Calculations on the reaction RuO4 → RuO3* + O* at a full inhibitor layer of C6H6 (bound by C6H6 → C6H6*; 2.5 per nm²) on clean Ru(0001) (1.57 nm² supercell) with r²SCAN+rVV10 (remark: not checked against measurements; includes a rearrangement of the surface; the inhibitors move aside, over an unknown barrier) yield a reaction energy with the products still adsorbed, referenced to the separated reactants of -4.75 eV.
Calculations on adsorbed N2 on Rh(111) with preadsorbed F at 11.9 atoms/nm² (surface cell area 1.01 nm²) with rev-vdW-DF2 yield a shortest adsorbate-to-substrate N–Rh bond distance of 2.01 Å and a nitrogen–nitrogen bond length in the adsorbate of 1.10 Å.
With optB88-vdW on rev-vdW-DF2 geometries, we obtain for an ordered monolayer of the amine C4H11N (R-NH2 → RNH2*, R = butyl) on bare Cu(100) (5.26 molecules per nm², 2 per cell) (remark: not checked against measurements; noisy by about 0.05 eV) a work function of the bare surface of 4.83 eV.
Calculations on a Si atom (bonded to 2 O at 1.66 to 1.70 Å and 3 Mo at 2.63 to 2.80 Å; 3.3 Å from the defect's centre; 2.4 Å into the amorphous SiO2 from the electrode's outer plane) at Cl on O's site (2.0 Å into the amorphous SiO2 from the electrode's outer plane) in a stack of amorphous SiO2 sandwiched between Mo(110) electrodes with 1.8 additional O atoms/nm² with r2SCAN meta-GGA (remark: one small model of the interface; the stack has a lower, rebuilt form; includes a wider rearrangement of the stack; atoms move off their sites) yield a q_Bader(Si) in the ground state of 1.50 e and an electron accumulation on the atom upon its core ionization, counted over bands within approx. 1 eV of the Fermi level of 0.03.
With binary-encounter-Bethe (BEB) theory on Hartree-Fock orbitals with an ωB97M-V threshold, we obtain for gaseous NiI (name: nickel monoiodide) (remark: not checked against measurements; its ionization threshold is unsure; Hartree-Fock's electronic state may differ from DFT's) a total ionization cross section at an incident electron energy of 10 eV of 0.238 Å², a total ionization cross section at an incident electron energy of 12 eV of 1.36 Å², a total ionization cross section at an incident electron energy of 15 eV of 3.10 Å², a total ionization cross section at an incident electron energy of 20 eV of 5.16 Å², a total ionization cross section at an incident electron energy of 30 eV of 7.39 Å² and a total ionization cross section at an incident electron energy of 50 eV of 8.60 Å².
Calculations on the reactant complex of the gas-phase protolysis Ru(EtCp)(dmpd) + HCl → Ru(dmpd)Cl + EtCpH (singlet; EtCpH: 1-ethylcyclopentadiene, dmpd: 2,4-dimethylpentadienyl) with ωB97X-D3(BJ) yield an entropy difference ΔS vs. free reactants (298 K, 1 bar) of -138.6 J/(mol K) and a Hirshfeld charge of the first reactant fragment of 0.07 e.
With ωB97M-V/SMD//B3LYP-D4, we obtain for the third transition state in the aqueous cleavage of the Si-Si bond of SiF2-Si on an edge of a ten-atom cage cut from silicon and capped with H, as on a (100) face (a cluster model of silicon) by F⁻ (3 further explicit waters, etchant at 1 mol/L, associative path; at this point: H transfer) a central Si atomic charge (IAO) of 1.67 e and an IAO partial charge of the leaving silicon atom of -0.26 e.
With PBE0-D3(BJ), we obtain for the gas-phase reaction Sc(N(CH3)2)3 → Sc(N(CH3)2)2 + N(CH3)2 (remark: not checked against measurements) an enthalpy of reaction at 298 K of 346.4 kJ/mol and a ΔS_reaction (T = 298 K, P = 1 bar) of 193 J/(mol K).